At the LDA level, BaClBr (space group P4/nmm) shows an average volume per atom of 32.7 Å³ per atom.
According to PBEsol, W2B3 (space group Imm2) has an average volume per atom of 9.6 Å³ per atom.